Simulation summary

[HSE06@PBE] BaZnSe2 [P3m1], at 1.5 GPa: theoretical lowest direct band-gap energy E_dir = 1.867 eV